First-principles data

LDA on r2SCAN+rVV10 geometries predicts that a substrate-free HfO2 film 3 cation layers thick, cut parallel to the (-111) plane of the monoclinic P21/c crystal (4 × (O → 2 F) per face per cell, cell area 44 Å²) (remark: not checked against measurements) has a surface energy (mean of both faces, relative to the crystal and free HF and H2O at 0 K) of -1.15 J/m2, an energy relative to the bulk monoclinic (P21/c) phase and free HF and H2O at 0 K of -521.8 meV per cation, an energy change from the bare film (per O replaced by 2 F, taking up HF and giving off H2O, negative if favorable) of -1.733 eV and a magnitude of the difference between its faces' vacuum levels of 0.00 eV.